DFT results

formula  space group  functional  remark  result
Sc2Zr3Ru2  C2/m  r2SCAN  -  dip position in the reflection spectrum 520 nm; dip reflectance 50 %
Cs(NO3)2  C2/c  r2SCAN  -  magnetic moment 0.11 Bohr magnetons per atom
Ca3PtSi3  C2/m  r2SCAN  -  shear modulus μ 44.2 GPa; elastic modulus (E) 110 GPa; Poisson's ratio 0.24; volumetric mass density 4.41 g/cm³; bulk modulus of elasticity 69.4 GPa; universal anisotropy index A^U 0.25
CaLa2Ru  P21/m  r2SCAN  -  E_f -0.20 eV per atom
Mn12N5  P-31m  r2SCAN  -  Mn 3d projected DOS at the Fermi level (states/eV per Mn atom) 0.49; N 2p projected DOS at the Fermi level (states/eV per N atom) 0.090
Rh5AuIn4  P4/mmm  r2SCAN  -  reflectance at a wavelength of 450 nm 48 %; reflectance at a wavelength of 550 nm 55 %; reflectance at a wavelength of 633 nm 53 %; reflectance at a wavelength of 650 nm 53 %
SbO(SO4)  P-1  r2SCAN  -  first-order pressure coefficient of the electronic gap -4.3 meV/GPa; theoretical band-gap deformation potential dE_g/d ln V 0.16 eV; theoretical hydrostatic deformation potential of the lowest direct gap (dE/d ln V) -0.08 eV; bulk modulus of elasticity 36.4 GPa
Ti3Pt2Ga3  P-62m  r2SCAN  -  D(E_F) 0.40 per eV per atom
Zn5Al  C2/m  r2SCAN  -  resistivity–mean free path product along the worst axis 8.09 ×10⁻¹⁶ Ω m²
KCuF5  Immm  r2SCAN  -  electron effective mass along a 0.28 mₑ; electron mass parallel to the c-axis 21 mₑ; electron effective mass along b 37 mₑ
FePd5Pt6  Immm  r2SCAN  -  Fe 3d projected DOS at the Fermi level (states/eV per Fe atom) 0.34; Pd 4d projected DOS at the Fermi level (states/eV per Pd atom) 0.94; Pt 5d projected DOS at the Fermi level (states/eV per Pt atom) 0.95
PdCrTe6  P-1  r2SCAN+rVV10  -  bandgap calculated with spin–orbit coupling (SOC) 0.00 eV
Ag2RhGa  P4/mmm  r2SCAN  -  elastic stiffness C11 200 GPa; elastic stiffness C12 150 GPa; elastic stiffness C13 104 GPa; elastic stiffness C33 194 GPa; elastic stiffness C44 62.7 GPa; elastic stiffness C66 92.4 GPa
NaTlS2O7  P-1  r2SCAN shifted to the HSE06 gap  -  photon energy hν at the 1 per micron onset of direct absorption 6.45 eV; theoretical absorption onset energy minus bandgap 0.14 eV; photon energy hν at the 10 per micron onset of direct absorption 6.83 eV; direct absorption coefficient at 589 nm 0.00 per μm; ideal solar cell efficiency for a 0.5 μm thick absorber with direct absorption only 0.0 %
YScFe4B4  P4/mmm  r2SCAN  -  magnetic moment 0.00 Bohr magnetons per atom
LiSnN  C2/m  r2SCAN+rVV10  -  Re(ε) at 633 nm 8.5; ε_2 at 633 nm 7.6
BaTi2O5  C2  r2SCAN  -  bulk elastic modulus 132 GPa
Ca2PdGe  P21/m  r2SCAN  -  L* (CIELAB colour) 75; a* coordinate in CIELAB color space 3; CIELAB b* 12; C* 12
Ca6AuN3  P21/m  r2SCAN  -  Ca 3d projected DOS at the Fermi level (states/eV per Ca atom) 0.23; Au 5d projected DOS at the Fermi level (states/eV per Au atom) 0.029; N 2p projected DOS at the Fermi level (states/eV per N atom) 0.12
La2VRh3As4  P-4m2  r2SCAN  -  shear modulus μ 52.0 GPa; elastic modulus (E) 137 GPa; Poisson's ratio 0.32; volumetric mass density 8.21 g/cm³; bulk modulus of elasticity 128 GPa; universal anisotropy index A^U 0.12
Pt4Cu3Ge  I4/mmm  r2SCAN  -  D(E_F) 0.34 per eV per atom
Mg2Ni3Ge  R-3m  r2SCAN  -  unscreened Drude plasma energy 4.00 eV; unscreened plasma energy (minimum over polarisation directions) 2.89 eV; lowest bulk plasmon energy 17.07 eV; plasmonic FOM (−Re ε/Im ε) at 633 nm 0.57; solar absorptance at zero transmittance 37 %; VLT (10 nm film) 32 %
C8H24Cl2N4  P21/c  r2SCAN+rVV10  -  conduction-band effective mass 1.50 mₑ
Pd2Au  Immm  r2SCAN  -  ⟨ε_2^inter⟩ (800–2500 nm) 36
CaTiF6  Fm-3m  r2SCAN  -  E_f -3.91 eV per atom
Sr2Pt4Zn3Ga  P-4m2  r2SCAN  -  shear modulus μ 26.7 GPa; elastic modulus (E) 73.7 GPa; Poisson's ratio 0.38; volumetric mass density 10.4 g/cm³; bulk modulus of elasticity 99.8 GPa; universal anisotropy index A^U 0.62
RbKSiTe2S  C2/m  HSE06  -  theoretical min. direct gap 2.54 eV; bandgap calculated with spin–orbit coupling (SOC) 2.42 eV; theoretical smallest direct gap including spin–orbit coupling (SOC) 2.44 eV
Rb2MnI2Cl4  I4/mmm  r2SCAN+U+rVV10  -  per-atom electron population of the occupied Rb(4p) states 6.0; Rb 4p-band center vs. VBM (occupied states) -10.11 eV; per-atom electron population of the occupied Mn(3d) states 5.1; Mn 3d-band center vs. VBM (occupied states) -4.30 eV; per-atom electron population of the occupied I(5p) states 5.3; I 5p-band center vs. VBM (occupied states) -1.38 eV
MnAl2I2Br6  C2/m  HSE06  -  theoretical bandgap energy 4.42 eV
C14H13N3O7  P-1  r2SCAN+rVV10  -  per-atom electron population of the occupied C(2p) states 2.7; C 2p-band center vs. VBM (occupied states) -4.57 eV; per-atom electron population of the occupied H(1s) states 0.6; H 1s-band center vs. VBM (occupied states) -5.81 eV; per-atom electron population of the occupied O(2p) states 4.5; O 2p-band center vs. VBM (occupied states) -3.55 eV
BaLaIn6  Pmm2  r2SCAN  metallic, and in good metals electrons carry most of the heat  ratio of bulk modulus to shear modulus 2.46; longitudinal sound velocity 3.11 km/s; transverse elastic wave velocity v_t 1.59 km/s; average sound velocity 1.79 km/s; θ_D 172 K; minimum phonon thermal conductivity 0.37 W/m-K
BaYInBr6  P-31c  r2SCAN+rVV10  -  nearest-neighbour bond length d(Y–Br) 2.80 Å; nearest-neighbour bond length d(Ba–Br) 3.21 Å; nearest-neighbour bond length d(In–Br) 3.26 Å